Computed values

We ran B3LYP-D4/C-PCM with no outer waters on [CrO₄]²⁻ in aqueous solution (tetrahedral geometry, singlet state) and found that its bond length from Cr to oxo is 1.643 Å.
When the aqueous cleavage of the Si-N bond of SiF2-NH in the ring SiF2NH(SiH2NH)2 (a cluster model of silicon nitride) by acid hydrolysis with H3O⁺ (3 further explicit waters, etchant at 1 mol/L, associative path) is calculated with r2SCAN-D4/SMD//B3LYP-D4 (remark: this method missed its lab check; in ωB97M-V/SMD it lies below a neighboring minimum, so is no barrier from that side), the Gibbs energy of the second transition state relative to the separated reactants (H transfer, 25 °C) is 40.0 kJ/mol, the Gibbs energy of the fourth transition state relative to the separated reactants (H transfer, 25 °C) is 15.6 kJ/mol and the Gibbs energy of the sixth transition state relative to the separated reactants (2 H transfers, 25 °C) is -11.2 kJ/mol.
We ran r²SCAN on C segregated at the Σ5 (310)[001] symmetric tilt grain boundary in bcc Mo (1 solute atom per 0.78 nm²) (remark: not checked against measurements) and found that its free-surface segregation energy from an interstitial site in bulk Mo (negative if bound) (solute at its most stable site on either fracture surface) is -2.58 eV.
We ran PBE0-D3(BJ) on the gas-phase reaction Ir(iPr-amd)(CO)2 → Ir(iPr-amd)(CO) + CO (iPr-amd: N,N'-diisopropylacetamidinato) (remark: not checked against measurements) and found that its bond dissociation enthalpy at 298 K is 296.0 kJ/mol and its reaction entropy at 298 K and 1 bar is 156 J/(mol K).